Simulation summary

PBEsol on r²SCAN geometries gives the (0001) I2 intrinsic stacking fault in GaAs (P6_3mc, hexagonal) a planar fault energy of -52.4 mJ/m².

ωB97M(2)//PBE0-D3(BJ) gives the gas-phase reaction MoI4 + SiH4 → MoHI3 + SiH3I (remark: not checked against measurements; oxidative addition wasn't searched) an enthalpy of activation, ΔH‡, at T = 298 K for a single step, with separated reactants as the zero of enthalpy of 89.0 kJ mol⁻¹.

PBE0-D3(BJ) gives the gas-phase reaction Hf(CH3)2Cp2 → Hf(cyclo[CCHCHCHCH])(CH3)Cp + CH4 (remark: the same calculation in ωB97M-V missed its lab check on main-group barriers) a one-step enthalpy of activation, 298 K of 229.9 kJ mol⁻¹ and an activation entropy at 298 K and 1 bar (one step) of -5 J/(mol K).

a collision-limit estimate on ωB97M(2)//PBE0-D3(BJ) with Lindemann falloff gives the gas-phase reaction AlH2(iPr-amd) → AlH2 + iPr-amd (iPr-amd: N,N'-diisopropylacetamidinate) (remark: not checked against measurements) an upper bound on the rate constant as log10(k/s⁻¹), 300 °C, 100 Pa N2 of -27.3.